Calculated properties

Formula  Case  Functional  Quadrupole coupling eQVzz/h of ¹⁴N [MHz]  Net spin on the atom (in its Voronoi cell) [electrons]
aluminum nitride (AlN)  N monovacancy next to a substitutional Ga impurity at the Al site ($\mathrm{V_{N}}$–$\mathrm{Ga_{Al}}$), charge 0, spin 1/2, about C1 symmetry, nucleus: N with 3 Al at 1.86 to 1.87 Å and 1 Ga at 1.99 Å, 1.99 Å from the atom with the most spin  r2SCAN on HSE06 geometries  0.92  0.070